scalar-relativistic CCSD(T) predicts that the Ga–Os pair (neutral atoms, isolated) (lowest electronic state found, spin-unrestricted) (remark: unlike r2SCAN's) has a net number of unpaired spins (1.5 Å apart) of 1. scalar-relativistic r2SCAN gives the La–Pt pair (neutral atoms, isolated) (lowest electronic state found, spin-unrestricted) a net number of unpaired spins (1 Å apart) of 1, a net number of unpaired spins (1.1 Å apart) of 1, a net number of unpaired spins (1.2 Å apart) of 1, a net number of unpaired spins (1.3 Å apart) of 1, a net number of unpaired spins (1.4 Å apart) of 1 and a net number of unpaired spins (1.5 Å apart) of 1. scalar-relativistic r2SCAN gives the I–Ba pair (neutral atoms, isolated) (lowest electronic state found, spin-unrestricted) a net number of unpaired spins (0.8 Å apart) of 3, a net number of unpaired spins (1 Å apart) of 3, a net number of unpaired spins (1.1 Å apart) of 3, a net number of unpaired spins (1.2 Å apart) of 1, a net number of unpaired spins (1.3 Å apart) of 3 and a net number of unpaired spins (1.4 Å apart) of 3. scalar-relativistic LDA predicts that the Cu–In pair (neutral atoms, isolated) (lowest electronic state found, spin-unrestricted) (remark: unlike r2SCAN's) has a net number of unpaired spins (0.45 Å apart) of 0.00 and a net number of unpaired spins (1.5 Å apart) of 0.00.